Computed values

Compound & Symmetry & Case & Functional & Remark & Mean absolute value of the on-site magnetic moments m$_{i}$ [Bohr magnetons] & Highest absolute value of the atom-resolved magnetic moments m$_{i}$ [Bohr magnetons] \\
\hline
CoAl (cobalt aluminide) & Pm-3m & randomly distributed C interstitials, 2.8 per 100 host sites, ferromagnetic initial configuration & r²SCAN on PBEsol geometries & some moments ended antiparallel, which may not be the lowest order; this functional tends to overestimate metals' moments & 0.22 & 1.11 \\